According to HSE06 hybrid DFT, As on Si's site next to Hf on Si's site in α-quartz SiO2 in P3221 (charge 0, spin 1/2, about C1 symmetry, nucleus: O with 1 Si at 1.63 Å and 1 As at 1.75 Å, 1.75 Å from the atom with the most spin) (remark: this charge is never the stable one) has a smallest-magnitude principal value of the ¹⁷O hyperfine tensor of -28.9 MHz, a ¹⁷O HFC principal value Aii (second largest in magnitude) of -29.1 MHz, a ¹⁷O principal hyperfine coupling constant (largest in magnitude) of -58.2 MHz and a core contribution to the ¹⁷O Fermi contact term of 6.88 MHz.
According to r2SCAN+rVV10, a surface O atom (bonded to H, O and Hf; accepting an H bond from O; 0.8 Å above the adsorbate-free surface's top heavy atom) beside reacted XeF2 (split into Xe (with no bond to the surface) and 2 × F (on Hf)) on hydroxylated monoclinic HfO2(001), with 7.6 bridging OH per nm² (coverage 0.95 per nm²) (remark: other products may be lower) has a r(O-H) of 0.98 Å, an internuclear distance of the oxygen-oxygen bond of 1.47 Å, a r(O-Hf) of 2.34 Å and a H···A distance as acceptor A in O–H···A of 2.04 Å.